Computed values

At the optPBE-vdW level, YSc3S8 (P1) shows an atomic volume of 21 A^3/atom. At the LDA level, YRhTe (F-43m) (biaxial ε∥ = -1.6%, (111) plane) shows an atomic volume of 21 A^3/atom. At the PET-OMAD-S (machine-learned potential) level, PtBiTe (Pmn21) ([001] axis strained uniaxially by +1.6%) shows an atomic volume of 26 A^3/atom. According to HSE06, WAlS4 (C2/m) has an atomic volume of 19 A^3/atom. According to PBEsol, Hf3NbC2N2 (Pmm2) has an atomic volume of 12 A^3/atom. At the N12 level, Nb8Ni3Ru (C2/m) (biaxial ε∥ = -1%, (001) plane) shows an atomic volume of 15 A^3/atom. According to HSE06, layered perovskite Rb2MnF4 (remark: not the ground state) has an atomic volume of 18 A^3/atom. At the HSE06+D3(BJ) level, Bi3SbTe4Br4 (Cm) shows an atomic volume of 33 A^3/atom. According to PET-OMat-S (machine-learned potential), CdSc4C2S (P-6m2) has an atomic volume of 17 A^3/atom. At the r²SCAN level, InAl4N3As2 (I-4m2) shows an atomic volume of 15 A^3/atom. According to PBEsol, LaMo2Si2N (I4/mmm) has an atomic volume of 17 A^3/atom. According to vdW-DF2, Sr2SeTe (P4/mmm) has an atomic volume of 37 A^3/atom. According to PET-OMat-S (machine-learned potential), AuGaSe2 (P42/m) (biaxial ε∥ = -1%, (110) plane) has an atomic volume of 34 A^3/atom. According to vdW-DF3-opt2, HfTiAu (P4/nmm) has an atomic volume of 18 A^3/atom. According to MACE-MPA-0 (machine-learned potential), BaBO3 (P1) (at 1.5 gigapascals) (remark: doubtful: it relaxed to a cell whose proportions differ from the given one's by over 8%) has an atomic volume of 16 A^3/atom. According to HSE06+D3(BJ), PF3 (Ama2) (at 0.5 gigapascals) has an atomic volume of 17 A^3/atom.